| Crystal | Symmetry | Method | Calculated smallest direct gap [eV] |
|---|---|---|---|
| In4Ga3AlN8 | P-4 | HSE06@PBE | 1.621 |